r²SCAN predicts that Al$_2$B$_2$O$_7$Sr (space group R$\bar{3}$c, #167) has a shear modulus of 34 GPa and a Young's modulus of 92 GPa.
r²SCAN+rVV10 predicts that Ga$_4$Sb$_2$SiTe (space group I$\bar{4}$2m, #121) has a shear modulus of 35 GPa and a Young's modulus of 87 GPa.
r²SCAN+U predicts that mullite-type Al$_2$Bi$_2$Fe$_2$O$_9$ has a shear modulus of 61 GPa and a Young's modulus of 151 GPa.
r²SCAN predicts that Co$_3$CsO$_6$ (space group C2/m, #12) has a shear modulus of 31 GPa and a Young's modulus of 82 GPa.
r²SCAN gives Fe$_3$GeTe$_2$ (space group P6$_3$/mmc, #194) a shear modulus of 17 GPa and a Young's modulus of 44 GPa.
r²SCAN predicts that AlInTe$_4$Zn (space group I$\bar{4}$, #82) has a shear modulus of 19 GPa and a Young's modulus of 47 GPa.
r²SCAN+rVV10 gives Al2BiP (space group I-42d) a shear modulus of 37 GPa and a Young's modulus of 94 GPa.
r²SCAN+rVV10 predicts that Ag$_6$CaGe$_2$ (space group P$\bar{3}$m1, #164) has a shear modulus of 25 GPa and a Young's modulus of 67 GPa.
GGA-PBEsol gives Cr5SiB2 (space group I4/mcm) a shear modulus of 170 GPa and a Young's modulus of 422 GPa.
r²SCAN gives GePdTi (space group P$\bar{6}$2m, #189) a shear modulus of 66 GPa and a Young's modulus of 175 GPa.
r²SCAN+U predicts that CuMg$_{30}$MnO$_{32}$ (space group P4/mmm, #123) has a shear modulus of 121 GPa and a Young's modulus of 293 GPa.
r²SCAN gives Fe3Sn7 (space group Im-3m) a shear modulus of 27 GPa and a Young's modulus of 69 GPa.